DFT results

RbIn4I5 (I4/m), (100) surface, 10.9 Å film / HISS / computed minimum direct band gap: 2.926 eV